Calculated properties

- tetragonal Sn₄Au₃NiLa₂ in P4̄m2: r²SCAN Fermi-level density of states g(EF) in the presence of SOC 0.50 per eV per atom
- tetragonal WVNb₁₄ in P4/mmm: r²SCAN Fermi-level density of states g(EF) in the presence of SOC 1.15 per eV per atom, cohesion energy calculated with SO coupling 6.32 eV/atom
- rhombohedral Au₄Mg₂CaBa in R3̄m: r²SCAN Fermi-level density of states g(EF) in the presence of SOC 0.47 per eV per atom
- tetragonal Ir₂LaGe in I4₁/amd: r²SCAN Fermi-level density of states g(EF) in the presence of SOC 0.33 per eV per atom
- Ta8W2Mo in C2/m: r²SCAN Fermi-level density of states g(EF) in the presence of SOC 0.85 per eV per atom
- orthorhombic La₄SbTe₃ in Cmmm: r2SCAN+rVV10 Fermi-level density of states g(EF) in the presence of SOC 0.54 per eV per atom
- orthorhombic Am₂Se₂S in Cmcm: r2SCAN+rVV10 Fermi-level density of states g(EF) in the presence of SOC 1.21 per eV per atom
- tetragonal Au₄TiSc₅ in P4/mmm: r²SCAN Fermi-level density of states g(EF) in the presence of SOC 0.71 per eV per atom
- monoclinic NiYSrTe₃ in C2/m: r2SCAN+rVV10 Fermi-level density of states g(EF) in the presence of SOC 0.28 per eV per atom
- hexagonal Al₂Ir₃Y in P6/mmm: r²SCAN Fermi-level density of states g(EF) in the presence of SOC 0.48 per eV per atom, cohesion energy calculated with SO coupling 5.97 eV/atom
- tetragonal PtMgSr in P4/nmm: r²SCAN Fermi-level density of states g(EF) in the presence of SOC 0.32 per eV per atom
- tetragonal Zn₃Pt₁₂Co in P4/mmm: r²SCAN Fermi-level density of states g(EF) in the presence of SOC 0.84 per eV per atom, cohesion energy calculated with SO coupling 4.71 eV/atom
- tetragonal Au₆PdV in P4/mmm: r²SCAN Fermi-level density of states g(EF) in the presence of SOC 0.61 per eV per atom
- monoclinic Sn₄Zn₄La₃ in C2/m: r²SCAN Fermi-level density of states g(EF) in the presence of SOC 0.30 per eV per atom
- Ru2Ir in Cmcm: r²SCAN Fermi-level density of states g(EF) in the presence of SOC 0.79 per eV per atom, cohesion energy calculated with SO coupling 6.26 eV/atom
- CoSnAs in Pmn21: r²SCAN Fermi-level density of states g(EF) in the presence of SOC 0.58 per eV per atom
- La3Ir2O in C2/c: r²SCAN Fermi-level density of states g(EF) in the presence of SOC 0.43 per eV per atom, cohesion energy calculated with SO coupling 5.98 eV/atom
- trigonal Zr₃HfC₂S₂ in P3m1: r²SCAN Fermi-level density of states g(EF) in the presence of SOC 0.17 per eV per atom, cohesion energy calculated with SO coupling 7.02 eV/atom
- RhPtSn2 in P-3m1: r²SCAN Fermi-level density of states g(EF) in the presence of SOC 0.39 per eV per atom
- tetragonal In₃CuPt₁₂ in P4/mmm: r²SCAN Fermi-level density of states g(EF) in the presence of SOC 0.93 per eV per atom
- monoclinic La₆GeSb₂S₃ in C2/m: r2SCAN+rVV10 Fermi-level density of states g(EF) in the presence of SOC 0.37 per eV per atom
- rhombohedral V₁₁Ta₂ in R3̄m: r²SCAN Fermi-level density of states g(EF) in the presence of SOC 0.86 per eV per atom, cohesion energy calculated with SO coupling 5.08 eV/atom
- tetragonal GaZn₂Ir₄Zr in P4/mmm: r²SCAN Fermi-level density of states g(EF) in the presence of SOC 0.19 per eV per atom
- rhombohedral Pt₅Mg₄Sb₄ in R3m: r²SCAN Fermi-level density of states g(EF) in the presence of SOC 0.37 per eV per atom
- tetragonal TcTa₈ in I4/mmm: r²SCAN Fermi-level density of states g(EF) in the presence of SOC 0.92 per eV per atom
- Li4Ir2GaSi in P-4m2: r²SCAN Fermi-level density of states g(EF) in the presence of SOC 0.29 per eV per atom
- tetragonal Pt₄Ba₂Ge₃Sb in P4̄m2: r²SCAN Fermi-level density of states g(EF) in the presence of SOC 0.52 per eV per atom
- orthorhombic MgLaSb₃ in Pbcm: r2SCAN+rVV10 Fermi-level density of states g(EF) in the presence of SOC 0.32 per eV per atom
- tetragonal Ir₂CaSi in I4₁/amd: r²SCAN Fermi-level density of states g(EF) in the presence of SOC 0.36 per eV per atom, cohesion energy calculated with SO coupling 5.69 eV/atom
- TaPdPt6 in P4/mmm: r²SCAN Fermi-level density of states g(EF) in the presence of SOC 0.93 per eV per atom
- orthorhombic SnAg₃Sr₄ in Pmm2: r²SCAN Fermi-level density of states g(EF) in the presence of SOC 0.66 per eV per atom
- tetragonal Ag₆BaSb₂ in P4/mmm: r²SCAN Fermi-level density of states g(EF) in the presence of SOC 0.25 per eV per atom